DFT results

According to r2SCAN + dilute-defect thermodynamics, Al3Hf (I4/mmm, tetragonal) (D0_22 structure, 0.2 at.% excess Hf) (remark: this method missed its lab check on diffusion in compounds) has an effective activation energy at 300 °C of diffusion by the Al vacancy, formation plus migration (along c) of 3.17 eV, an effective activation energy at 300 °C of diffusion by the Al antisite-vacancy pair, formation plus migration (along c) of 10.66 eV, an effective activation energy at 300 °C of diffusion by the Hf antisite-vacancy pair, formation plus migration (along c) of 3.37 eV and an effective activation energy at 300 °C of diffusion by the Al interstitial, formation plus migration (along c) of 2.60 eV.